DFT results

compound & space group & functional & result \\
\hline
C$_{17}$H$_{16}$N$_2$S & #2 & r2SCAN+rVV10 & m*$_{DOS}$ (electrons) 7.9 m_0; conduction-band effective DOS at 300 K 5.6e+20 per cm³; ΔE to next CB 0.03 eV; valence-band hole effective mass 5.0 m_0; DOS effective mass m*$_{DOS}$ (holes) 8.1 m_0; effective density of states in the valence band at 300 K 5.7e+20 per cm³ \\
GaAgCl$_4$ & #112 & r²SCAN & r2SCAN gap without SOC 3.60 eV \\
Au$_4$Ca$_2$Ba & #71 & r²SCAN & Ba 5p orbital occupancy per atom 6.0; band center ε_5p − E$_F$ of occupied Ba states -13.99 eV; Au 5d orbital occupancy per atom 9.8; band center ε_5d − E$_F$ of occupied Au states -4.58 eV \\
Sn$_4$RhCoCa$_2$ & #38 & r²SCAN & electric field gradient (EFG) V$_{zz}$ at cobalt nuclei -3.32 ×10²¹ V/m²; η$_Q$(Co) 0.83; magnitude of the Co quadrupole coupling constant 33.7 MHz; highest NQR transition frequency for Co 6.69 MHz; electric field gradient (EFG) V$_{zz}$ at rhodium nuclei 3.55 ×10²¹ V/m²; η$_Q$(Rh) 0.90 \\
Sc$_2$BiTeO$_8$ & #65 & r²SCAN & elastic shear modulus 82.2 GPa; E-modulus 213 GPa; Poisson ratio (ν) 0.29; density 6.08 g/cm3; incompressibility K 169 GPa; elastic anisotropy index Aᵁ 1.4 \\
Zn$_2$Y$_6$Sb & #71 & r²SCAN & Im ε$_{inter}$ at ħω = 0.5 eV 59; Im ε$_{inter}$ at ħω = 0.75 eV 51; Im ε$_{inter}$ at ħω = 1 eV 36; Im ε$_{inter}$ at ħω = 1.25 eV 27; Im ε$_{inter}$ at ħω = 1.5 eV 20; Im ε$_{inter}$ at ħω = 2 eV 15 \\
Ba8RhPt2Zn & P2/m & r²SCAN & Fermi-level DOS including spin-orbit effects 0.53 per eV per atom \\
MnCa$_5$S$_6$ & #12 & r²SCAN & net magnetization 0.00 Bohr magnetons per atom \\